Compound & Symmetry & System & Method & Remark & Isotropic hf interaction constant a of ⁶⁹Ga [MHz] & Dipolar hyperfine coupling T(⁶⁹Ga) (A∥ = A$_{iso}$ + 2T) [MHz] \\
\hline
wurtzite GaN & P63mc & Nb on Ga's site, charge +1, spin 1/2, about C1 symmetry, nucleus: Ga with 4 N at 1.93 to 1.97 Å, 3.18 Å from the atom with the most spin & r²SCAN on HSE06 geometries & the isotropic part lacks core polarization; in a test radical the isotropic part was over 25% off the all-electron value & 129 & 3.63 \\
β-Ga2O3 & C2/m & Al on Ga's site next to Ca on Ga's site, charge +1, spin 1, on the Ga site with 6 O at a mean 2.00 Å and the Ga site with 6 O at a mean 2.00 Å, about C1 symmetry, nucleus: Ga with 6 O at 1.93 to 2.07 Å, 2.07 Å from the atom with the most spin & DD-PBE0 on HSE06 geometries & the isotropic part lacks core polarization & -21.5 & -0.29 \\
zinc-blende GaAs & F-43m & Ga on As's site next to S on As's site, charge 0, spin 1/2, about C1 symmetry, nucleus: Ga with 1 Ga at 2.43 Å and 3 As at 2.46 to 2.51 Å, 2.43 Å from the atom with the most spin & DD-PBE0 on HSE06 geometries & sensitive to the k-mesh; the isotropic part lacks core polarization & 160 & 18.2 \\